Fe5As (space group Cmmm), (010) surface, 11.8 Å film by HSE12s (remark: doubtful: it includes the strain energy of another functional's geometry) → surface energy σ 2.21 J m⁻²
Sc-Hf-Ir compound ScHfIr2 (space group P4/mmm), (1 1 0) face, 11.0 Å thin film by optB88-vdW (remark: doubtful: it includes the strain energy of another functional's geometry) → surface energy σ 1.97 J m⁻²
K2HSBr (space group P21/m), (010) surface, 7.2 Å film by mBEEF (remark: doubtful: it includes the strain energy of another functional's geometry) → surface energy σ 0.27 J m⁻²
Hg1 S1 Se2 Zn2(0 1 0) slab (space group Imm2), 6.1 Å thin film by HSE06 → surface energy σ 0.34 J m⁻²
MgCuP (magnesium copper phosphide) (space group F-43m), (1 1 0) face, 8.2 Å thin film by HSE06 → surface energy σ 0.77 J m⁻²
CdO (cadmium oxide) (space group P6_3/mmc), (0001) face, 7.1 Å thin film by HSE06 → surface energy σ 0.49 J m⁻²; vs lab value: CdO (Fm-3m): mean surface energy = 0.5 J/m² (rough surface enthalpy from heat of dissolution of powder, heat of solution calorimetry)
Sc2Zn (space group Pnma), (100) surface, 12.3 Å film by PET-OMAD-S (machine-learned potential) → surface energy σ 1.45 J m⁻²
La2GaAl5 (space group Amm2), (010) surface, 13.2 Å film by PBEsol → surface energy σ 1.26 J m⁻²
Sr-Zn compound SrZn2 (space group P6/mmm), (11-20) face, 11.1 Å thin film by r²SCAN → surface energy σ 0.83 J m⁻²
Cs2K2OsO4 (space group C2/m), (010) surface, 9.6 Å film by r²SCAN → surface energy σ 0.51 J m⁻²
Cs2OsCl6 (cesium osmium chloride) (space group Fm-3m), (1 1 1) face, 11.7 Å thin film by AM05 (remark: doubtful: it includes the strain energy of another functional's geometry) → surface energy σ 0.09 J m⁻²
YScCS (space group R3m), (11-20) surface, 3.6 Å film by r²SCAN → surface energy σ 1.30 J m⁻²
Hf-Ru-Ir compound Hf3Ru2Ir (space group P4/mmm), (1 0 1) face, 9.2 Å thin film by HSEsol (remark: doubtful: it includes the strain energy of another functional's geometry) → surface energy σ 2.69 J m⁻²
Pd-Cu compound Pd3Cu (space group P6_3/mmc), (0001) face, 11.1 Å thin film by r²SCAN → surface energy σ 1.47 J m⁻²
Zr3GaO (zirconium gallium oxide) (space group Cmcm), (1 0 0) face, 6.9 Å thin film by PBEsol → surface energy σ 2.03 J m⁻²
TlSe-type TlInTe2(1 0 1) slab, 8.1 Å thin film by rev-vdW-DF2 (remark: doubtful: it includes the strain energy of another functional's geometry) → surface energy σ 0.49 J m⁻²
C3 Si2 W1(1 0 0) slab (space group I-4m2), 9.3 Å thin film by LDA (remark: doubtful: it includes the strain energy of another functional's geometry) → surface energy σ 2.05 J m⁻²
Pt-Cu compound Pt2Cu (space group R-3m), (0001) face, 13.2 Å thin film by MEAM (force field) → surface energy σ 1.22 J m⁻²
Cr2As (space group P4/nmm), (100) surface, 5.2 Å film by PBEsol+SOC (remark: doubtful) → surface energy σ 2.05 J m⁻²
CaLa2ZrO6 (space group R-3), (10-10) surface, 6.9 Å film by r²SCAN+D3(BJ)-ATM (remark: doubtful: it includes the strain energy of another functional's geometry) → surface energy σ 1.24 J m⁻²
Ti4CuSi4 (titanium copper silicide) (space group C2/m), (0 1 0) face, 5.4 Å thin film by MACE-MPA-0 (machine-learned potential) → surface energy σ 2.11 J m⁻²
Cu-Zn compound Cu6Zn (space group R-3), (10-11) face, 12.7 Å thin film by HSE06 (remark: doubtful: it includes the strain energy of another functional's geometry) → surface energy σ 1.58 J m⁻²
BaYb2NiO5 (space group Immm), (100) surface, 3.7 Å film by optPBE-vdW (remark: doubtful: it includes the strain energy of another functional's geometry) → surface energy σ 1.17 J m⁻²
RaAg2SnS4 (space group I222), (010) surface, 3.6 Å film by r²SCAN → surface energy σ 0.29 J m⁻²
Ti-Ni-Cu-Al compound TiNiCuAl (space group F-43m), (1 1 0) face, 10.4 Å thin film by HSE06 (remark: doubtful: it includes the strain energy of another functional's geometry) → surface energy σ 2.02 J m⁻²
CrFe2Al (space group P4/mmm), (110) surface, 5.9 Å film by rev-vdW-DF2 (remark: doubtful: it includes the strain energy of another functional's geometry) → surface energy σ 2.72 J m⁻²
Hf-Zr-Nb compound HfZr3Nb (space group P-1), (0 1 0) face, 21.0 Å thin film by SevenNet-l3i5 (machine-learned potential) → surface energy σ 1.00 J m⁻²
Ca3Ga2Ge2 (space group Immm), (100) surface, 10.1 Å film by PET-OMat-S (machine-learned potential) → surface energy σ 0.86 J m⁻²
Ta-Sn compound TaSn2 (space group Fddd), (1 0 0) face, 5.6 Å thin film by r²SCAN → surface energy σ 1.06 J m⁻²
IrNi3CuAl5 (space group P4mm), (110) surface, 4.1 Å film by r²SCAN+rVV10 → surface energy σ 1.98 J m⁻²
TaB2 (tantalum boride) (space group I4_1/amd), (1 0 0) face, 9.5 Å thin film by r²SCAN → surface energy σ 2.50 J m⁻²
Au-Cu-In-Sn compound Au2Cu3InSn6 (space group R-3), (11-20) face, 7.5 Å thin film by r²SCAN → surface energy σ 0.63 J m⁻²